Simulation summary

crystal; theory; remark; Φ_Bn [eV]; Φ_Bp [eV]
film of body-centered cubic tantalum(110) on monoclinic arsenic telluride (201); r2SCAN+rVV10 with HSE06 band edges; this method failed a lab check: a barrier's change between two metals on one substrate; 0.24; 0.42